Simulation summary

[evGW0@PBEsol] Ca2MgS3 (P-3m1): calculated minimum vertical band gap = 5.209 eV
[HSE06 hybrid DFT] AlGa2PAs2 (Cm) (remark: doubtful: it includes the strain energy of another functional's geometry): heat of formation = -0.54 eV/atom
[GGA-PBEsol] ordered Si0.1Ge0.9 (I-4m2), -1.6% uniaxial deformation along [110] (remark: without LO-TO splitting): highest Γ-point phonon frequency = 391 1/cm
[r2SCAN meta-GGA] AlAg2Cu2 (I4/mmm): volume = 14.4 A^3/atom
[r2SCAN meta-GGA] Sn3FeMn2 (Cmmm) (remark: doubtful; without LO-TO splitting): highest Γ-point phonon frequency = 263 1/cm
[GGA-PBEsol] BiK2LiCl6 (R3): bulk elastic modulus = 20 GPa
[r2SCAN+rVV10] Mn2LaGe2 (Fmmm): net spin moment = 1.57 μB per atom [measured: Mn2LaGe2 (I4/mmm): saturation moment per atom 0.62 μB (single crystal, 0 K, magnetization)]
[r2SCAN+D3(BJ)] Ba4Hf3O10 (I4/mmm), at 2 GPa: volume = 15.1 A^3/atom